Simulation summary

Formula	Space group	Theory	Result
C13H21NaO4	P1	r2SCAN+rVV10	density of states effective mass for electrons 3.7 mₑ; 300 K effective density of conduction-band states NC 1.8e+20 per cm³; spacing of the two lowest CBs 0.00 eV; hole effective mass mh* 32 mₑ; density-of-states mass md* for holes 11 mₑ; hole effective density of states (Nv) at 300 K 9e+20 per cm³
KCu(HSeO3)2Br	P2/c	r²SCAN	density of states effective mass for electrons 11 mₑ; 300 K effective density of conduction-band states NC 9.7e+20 per cm³; separation between the lowest conduction band and the next one of the same spin 2.61 eV; hole effective mass mh* 1.9 mₑ; density-of-states mass md* for holes 5.8 mₑ; hole effective density of states (Nv) at 300 K 3.5e+20 per cm³
Fr2OsO3	P63/mmc	r2SCAN+rVV10	density of states effective mass for electrons 36 mₑ; 300 K effective density of conduction-band states NC 5.3e+21 per cm³; separation between the lowest conduction band and the next one of the same spin 0.00 eV; density-of-states mass md* for holes 43 mₑ; hole effective density of states (Nv) at 300 K 7.1e+21 per cm³; valence-band separation Ev1 − Ev2 within the VBM spin channel 0.00 eV
ZnIn2Po4	I-4	r2SCAN+rVV10	density of states effective mass for electrons 0.041 mₑ; 300 K effective density of conduction-band states NC 2.1e+17 per cm³; spacing of the two lowest CBs 0.85 eV; hole effective mass mh* 0.38 mₑ; density-of-states mass md* for holes 0.93 mₑ; hole effective density of states (Nv) at 300 K 2.2e+19 per cm³